Calculated properties

PBEsol run on In3RhPd5Gd3 in Imm2, No. 44 finished: formation energy from the elements = -0.76 eV/atom
r2SCAN run on Hg2CdS3 in P3m1, No. 156 finished: min. optical phonon freq. at Γ (imag. as negative) = 20.98 cm⁻¹
DD-PBE0 run on ordered AgInSe1.5Te0.5 in C2, No. 5 finished: theoretical E_g = 0.72 eV
HSE06 run on V2YLaO8 in I-4m2, No. 119 finished: formation energy from the elements = -3.15 eV/atom
vdW-DF2 run on SnNi in P6/mmm, No. 191 (remark: without LO-TO splitting) finished: highest optical phonon frequency at Γ = 190 cm⁻¹
r2SCAN run on PbPtS in Pca21, No. 29 finished: atomic volume = 20.6 Å^3/atom
PET-MAD-S 1.6 (machine-learned potential) run on IGZO in R3m, No. 160 (remark: without LO-TO splitting) finished: highest optical phonon frequency at Γ = 645 cm⁻¹
RPA@r2SCAN run on Ti2SiC in P63/mmc, No. 194 finished: formation energy from the elements = -0.80 eV/atom